Simulation summary

Compound & Space group & Case & Method & Remark & Result \\
\hline
bixbyite Y2O3 & - & Si–Ca defect pair (Si_Y–Ca_Y), charge 0, C1 symmetry, local vibrational mode: the 3rd highest of 4, mainly a stretch of O-Si & PBEsol at r2SCAN's lattice & its lab check passed, but had no case like this & harmonic frequency ω 728 cm-1 \\
β-Si3N4(0001) with 6.0 NH2/nm² and 6.0 NH/nm² & - & band of the antisymmetric N-H stretch of NH2 bonded to Hf (3 modes per cell) at the reacting site after the step N-HfCl(NH2)2* + NH3 → N-Hf(NH2)3* + HCl (earlier: HfCl4 binds at N-H and loses Cl as HCl, then NH3 replaces the grafted group's Cl with NH2, releasing HCl (twice)), cell area 1.5 nm² & rev-vdW-DF2 & such values missed their lab check in r2SCAN+rVV10; the product may have lower forms & harmonic band position averaged over modes with intensities as weights 3460 cm-1 \\
cubic BAs & F-43m & C on As's site next to a vacancy of B, charge -1, C3v symmetry, local vibrational mode: the 2nd highest of 5, mostly of atoms other than the defect's C, 2-fold degenerate, in a phonon gap & RPBE at r2SCAN's lattice & its lab check passed, but had no case like this; the ground state's spin is unsure; another spin is lower in r2SCAN & harmonic mode frequency ω (64-site supercell, Brillouin zone sampled at one point) 552 cm-1 \\
α-cristobalite SiO2(101) surface with 4.9 single silanol groups per nm² & - & band of the O-H stretch of OH bonded to Hf and Si (one mode per cell) at the reacting site before the step O-HfCl(OH)2* + H2O → O-Hf(OH)3* + HCl (earlier: HfCl4 binds at O-H and loses Cl as HCl, then H2O replaces the grafted group's Cl with OH, releasing HCl (twice)), cell area 1.6 nm² & r2SCAN+rVV10 & such values missed their lab check in r2SCAN+rVV10 & harmonic frequency ω 3685 cm-1; anharmonic frequency (Morse estimate) 3494 cm-1; harmonic vibrational frequency upon H-to-D isotopic substitution 2682 cm-1 \\
hydroxyl-terminated hexagonal La2O3(0001) with a surface OH density of 10.0 nm⁻² & - & band of the antisymmetric La-O stretch of O bonded to Hf and three La (mixed with the Hf-O stretch of OH bonded to Hf and two La; skeletal bend at La bonded to eight O; one mode per cell) at the reacting site after the step O-H* + HfCl4 → O-HfCl3* + HCl, cell area 1.2 nm² & r2SCAN+rVV10 & such values missed their lab check in r2SCAN+rVV10; one of several forms of this termination; the product may have lower forms & harmonic frequency ω 428 cm-1; harmonic vibrational frequency upon H-to-D isotopic substitution 422 cm-1 \\
Si(001)-2×1 with all other surface sites capped by H & - & band of the Si-Cl stretch of Cl bonded to Si (mixed with the antisymmetric Si-C stretch of C bonded to four Si; 2 modes per cell) at the reacting site after the step SiH2Cl2(g) → SiH2Cl* + Cl* (at the two atoms of one dimer (bare Si and bare C)), cell area 2.4 nm² & r2SCAN+rVV10 & the product may have lower forms; less sure, as it couples to atoms that were held & harmonic band position averaged over modes with intensities as weights 518 cm-1; harmonic vibrational frequency upon H-to-D isotopic substitution 516 cm-1 \\
OH-covered monoclinic HfO2(-111) (2.3 terminal OH nm⁻², 2.3 bridging OH nm⁻²) & - & band of the bend of OH bonded to Hf and In (the higher in wavenumber of 2 such; one mode per cell) at the reacting site after the step O-H* + InMe3 → O-InMe2* + CH4, cell area 1.3 nm² & rev-vdW-DF2 & such values missed their lab check in r2SCAN+rVV10; the product may have lower forms & harmonic frequency ω 921 cm-1 \\
clean Mo(110) & - & band of the antisymmetric deformation of CH3 bonded to three Mo (mixed with the umbrella of CH3 bonded to three Mo; the lower in wavenumber of 2 such; one mode per cell) at the reacting site after the step Pt(MeCp)Me3 → Pt(MeCp)Me2* + Me*, cell area 1.1 nm² & r2SCAN+rVV10 & such values missed their lab check in r2SCAN+rVV10; other bonds also changed, which the equation doesn't show; the product may have lower forms & harmonic frequency ω 1232 cm-1; harmonic vibrational frequency upon H-to-D isotopic substitution 897 cm-1 \\